Calculated properties

## ferroelectric orthorhombic HfO2, N-C pair (NO–CO), charge 0, spin 1/2, on the O site with 4 Hf at a mean 2.18 Å and the O site with 4 Hf at a mean 2.18 Å, about C1 symmetry, nucleus: Hf with 6 O at 2.02 to 2.25 Å and 1 N at 2.53 Å, 3.6 Å from the atom with the most spin
DD-PBE0 on HSE06 geometries results
remark: the electron may be partly the host's own; the isotropic part lacks core polarization
¹⁷⁷Hf Fermi contact hyperfine interaction: 30.7 MHz
¹⁷⁷Hf dipolar HFC A_dip (A∥ = A_iso + 2A_dip): 2.78 MHz